DFT results

| Crystal | Space group | Case | Functional | Remark | Result |
|---|---|---|---|---|---|
| O7PV3 | R3m | - | DFT (r2SCAN) | - | largest local spin magnetic moment μ_spin 1.632 Bohr magnetons |
| Al2CuNi3 | P4/mmm | (110) facet, t_film = 8.2 Å | hybrid DFT (HSE06) | - | calculated E_gap 0.00 eV |
| IrCo5Ni4 | P3m1 | - | PET-OMat-S (machine-learned potential) | - | Hill shear modulus 93.99 GPa; E_VRH 242.7 GPa; elastic constant C11 345.3 GPa; elastic constant C12 141.0 GPa; elastic constant C13 106.2 GPa; elastic constant C33 348.1 GPa |
| BiPSb2Sn2Zn2 | C2 | - | DFT-LDA | - | DOS near EF (about ±0.4 eV) 0.079 states/eV per atom |
| Bi3Ge2SbTe8 | Cm | - | rev-vdW-DF2 | - | mean separation ⟨d⟩ between antimony and its 6 closest neighbors 3.113 Å; mean separation ⟨d⟩ between bismuth and its 6 closest neighbors 3.158 Å |
| B2TiW | Pmc2_1 | (010) facet, t_film = 13.4 Å | r2SCAN+SOC | - | surface energy γ 4.12 J/m2 |
| V3Se | Pm-3n | - | SCAN | doubtful: it includes the strain energy of another functional's geometry | formation energy from the elements -0.28 eV/atom |
| SSe4TeZr3 | P3m1 | neutral V_Te center, vs. pure elements, 36 atoms/cell | PET-MAD-S 1.6 (machine-learned potential) | doubtful: it includes the strain energy of another functional's geometry | energy of formation 2.51 eV |
| O5SrZn4 | C2/m | - | MACE-MPA-0 (machine-learned potential) | - | V/N 11.9 Å³/atom |
| BrO4Y3 | Cmcm | - | r2SCAN+rVV10 | - | calculated largest energy gap near the Fermi level 4.918 eV; calculated HOMO-LUMO energy gap ΔEHL 4.918 eV |
| BaIrO4Sr | Cmcm | - | DFT (r2SCAN) | - | mean separation ⟨d⟩ between strontium and its 9 closest neighbors 2.744 Å |
| copper carbodiimide | Cmcm | free-standing 2D crystal, 2L | DFT (r2SCAN) | - | calculated E_gap 0.00 eV |
| Hf2Se3Te | Pm | free-standing 2D crystal, 1 ML | HSE06+D3 | - | conduction band minimum below the vacuum level 4.78 eV |
| Ag2AuVS4 | I-42m | (100) surface, 8.3 Å film | DFT (r2SCAN) | - | conduction band minimum below the vacuum level 5.70 eV |
| D03 Fe3Ga | Fm-3m | Ge_Ga center, 1 out of 8 | DFT-LDA | - | substitution energy E_sub -0.22 eV |
| LaAu2In2 | I4/mmm | (100) surface, 6.5 Å film | DFT (r2SCAN) | - | calculated E_gap 0.00 eV |